compound	functional	heat of formation [eV/atom]
hexagonal zirconium(II) oxide	TM	-2.82